DFT results

YCu<sub>3</sub>Au<sub>2</sub>(11-20) slab (space group R3m) | r²SCAN | γ<sub>surf</sub>: 1.48 J/m²
Fe<sub>4</sub>CoGa<sub>2</sub>(11-20) slab (space group R-3m) | r²SCAN | γ<sub>surf</sub>: 1.89 J/m²
Na<sub>3</sub>Ca<sub>2</sub>SbO<sub>6</sub>(103) slab (space group Fddd) | r²SCAN | γ<sub>surf</sub>: 0.79 J/m²
inverse perovskite Sr<sub>3</sub>GeO(010) slab (space group Pnma) | r²SCAN (remark: may be polar) | γ<sub>surf</sub>: 0.89 J/m²
Tb<sub>3</sub>Ni<sub>4</sub>P<sub>4</sub>(107) slab (space group Immm), treated as non-magnetic | r²SCAN | γ<sub>surf</sub>: 1.36 J/m²
NaCu<sub>5</sub>Cd<sub>2</sub>Ga<sub>4</sub>(102) slab (space group P4/mbm) | r²SCAN | γ<sub>surf</sub>: 0.83 J/m²
BaSrCaH2S2 (space group I4mm), (110) surface | r²SCAN (remark: may be polar) | γ<sub>surf</sub>: 0.79 J/m²
Ag4MgCd8In3Se15I (space group Pm), (010) surface | r²SCAN | γ<sub>surf</sub>: 0.36 J/m²
Al<sub>15</sub>Ti<sub>8</sub>IrO<sub>40</sub>(101) slab (space group P1) | r²SCAN (remark: may be polar) | γ<sub>surf</sub>: 1.42 J/m²
InGaAs2 (space group Pca21), (010) surface | r2SCAN+rVV10 | γ<sub>surf</sub>: 0.71 J/m²
Cs<sub>2</sub>MgHg<sub>2</sub>S<sub>4</sub>(011) slab (space group Ibam) | r2SCAN+rVV10 | γ<sub>surf</sub>: 0.34 J/m²
CaB<sub>2</sub>O<sub>4</sub>(010) slab (space group P2<sub>1</sub>) | r²SCAN | γ<sub>surf</sub>: 0.94 J/m²
Mg<sub>4</sub>Sn<sub>11</sub>Te<sub>16</sub>(201) slab (space group P4/mmm) | r2SCAN+rVV10 | γ<sub>surf</sub>: 0.35 J/m²
ordered SnSb<sub>0.5</sub>As<sub>0.5</sub>(01-18) slab (space group R-3m) | r2SCAN+rVV10 | γ<sub>surf</sub>: 0.49 J/m²
Sc2InN (space group P63/mmc), (10-10) surface | r²SCAN | γ<sub>surf</sub>: 1.21 J/m²
Na<sub>3</sub>NbSe<sub>4</sub>(111) slab (space group Fdd2) | r2SCAN+rVV10 | γ<sub>surf</sub>: 0.36 J/m²
NiIr<sub>2</sub>(110) slab (space group Immm), treated as non-magnetic | r²SCAN | γ<sub>surf</sub>: 2.32 J/m²
TiNbO<sub>3</sub>(01-12) slab (space group R-3) | r²SCAN | γ<sub>surf</sub>: 1.25 J/m²
Mg<sub>2</sub>TlSn<sub>2</sub>As<sub>5</sub>(010) slab (space group P1) | r²SCAN | γ<sub>surf</sub>: 0.60 J/m²
Zr<sub>2</sub>Te(001) slab (space group P4/nmm) | r2SCAN+rVV10 | γ<sub>surf</sub>: 0.28 J/m²
Ca<sub>2</sub>IrSi<sub>3</sub>(11-21) slab (space group P6/mmm) | r²SCAN | γ<sub>surf</sub>: 1.14 J/m²
Nb<sub>2</sub>Ni<sub>8</sub>InBi<sub>2</sub>(001) slab (space group I4/mmm), treated as non-magnetic | r²SCAN | γ<sub>surf</sub>: 0.23 J/m²
Rb<sub>8</sub>Pd<sub>3</sub>PtGe<sub>4</sub>O<sub>16</sub>(001) slab (space group P-4) | r²SCAN (remark: perhaps lowered by a distortion) | γ<sub>surf</sub>: 0.42 J/m²
Al3AsS3 (space group Cmc21), (010) surface | r²SCAN | γ<sub>surf</sub>: 0.48 J/m²